crystal	system	method	remark	size of the quadrupole coupling C_Q of ¹⁷O (mean over 32 sites) [MHz]	size of the quadrupole coupling C_Q of ¹⁷O (lowest of 32 sites) [MHz]	size of the quadrupole coupling C_Q of ¹⁷O (highest of 32 sites) [MHz]	scatter (1σ) of the size of the quadrupole coupling C_Q of ¹⁷O (over 32 sites) [MHz]	size of the quadrupole coupling C_Q of ¹⁷O (mean over the 3 sites where it's bonded to 2 Ga and 1 Zn) [MHz]	size of the quadrupole coupling C_Q of ¹⁷O (mean over the 3 sites where it's bonded to 2 In and 1 Ga) [MHz]
amorphous InGaZnO4 of low density (4.75 g/cm³)	O atom (of those within 4 Å) whose 1s level changes most at interstitial H (charge -1)	LAK on r2SCAN geometries	such values missed their lab check; a learned potential made the glass; some sites aren't minima in HSE06; some sites include a lasting rearrangement of the glass; most sites probably have a lower form	3.81	1.67	5.77	1.06	5.04	4.59